When monoclinic Mg3N6PuZr2 in C2/m is calculated with r²SCAN, the density-of-states mass of conduction electrons is 3.7 m_0, the electron effective density of states (Nc) at 300 K is 1.8e+20 cm⁻³, the energy of the next same-spin conduction band above the lowest conduction band is 0.11 eV, the ΔE from CBM to opposite-spin CBM is 0.21 eV, the hole mass is 1.5 m_0 and the hole DOS mass mdh is 3.6 m_0. When hexagonal H2I4TbY in P-6m2 is calculated with r2SCAN+rVV10, the density-of-states mass of conduction electrons is 4.0 m_0, the electron effective density of states (Nc) at 300 K is 2e+20 cm⁻³, the energy separation to the next conduction band is 0.34 eV, the hole mass is 1.1 m_0, the hole DOS mass mdh is 1.8 m_0 and the Nv at 300 K is 6e+19 cm⁻³.